Computed values

- ordered K0.5Rb0.5BiF4 [P2/m]: PBEsol mean distance from the K site to its 8 nearest neighbours 2.798 Å